Computed values

Compound	Space group	Method	Calculated bandgap energy [eV]
Lu3O4F	R-3m, rhombohedral	DFT-HSE06	5.34
BaFe2O4	Pmna, orthorhombic	r2SCAN+U	2.97
SrNi2GeP	P4/nmm, tetragonal	DFT-PBEsol	0.00
NiCrO(AsO4)	C2/c, monoclinic	DFT-HSE06	3.45